Computed values

Crystal  Symmetry  Case  Method  Remark  Result
CsAgS  P-6m2  -  r²SCAN  without LO-TO splitting  top zone-centre optical mode 187 1/cm
CuBO2  C2/c  -  rVV10  -  volume 11.1 Å3/atom
Ga3SeS  P2/m  -  HSE  -  formation enthalpy -0.33 eV atom⁻¹
ordered ScTe0.5S0.5  R3m  +2% biaxial strain parallel to (11-20), zero out-of-plane strain  r²SCAN  -  mean carrier speed at the Fermi energy 2.652 10⁵ m/s; strain energy 10.77 meV atom⁻¹; average in-plane stress (tensile positive) 3.892 GPa
MgTlAs  P4/nmm  -  DFT-LDA  without LO-TO splitting  top zone-centre optical mode 276 1/cm
Pt2RhAl  P4/mmm  -  PBEsol+DMFT  -  maximum long-time d-shell magnetic moment in the paramagnetic phase 0.070 μ_B; max. instantaneous d moment 1.209 μ_B; quasiparticle mass renormalization 1.069
MoTiSiC3  P3m1  -  r²SCAN  without LO-TO splitting  top zone-centre optical mode 776 1/cm
InGa2B2As5  R3m  -  r2SCAN+D3(BJ)  doubtful: it includes the strain energy of another functional's geometry  formation enthalpy -0.02 eV atom⁻¹
LuAuSi  P63mc  lattice fixed to that of LaAuSi  GGA-PBEsol  -  mean nearest-neighbour distance 2.747 Å; mean bond length between the Lu site and its 12 nearest neighbours 3.254 Å
Ca5AsP7  Cm  -  ωB97X  -  theoretical electronic band gap 6.30 eV
AlGeO3  P-31m  at a pressure of 2.5 GPa  evGW0@PBEsol  -  theoretical minimum vertical band gap 6.447 eV
CaZrGeO5  C2/c  biaxially strained by +1.6% in the (001) plane  DD-RSH-CAM  -  theoretical minimum vertical band gap 7.305 eV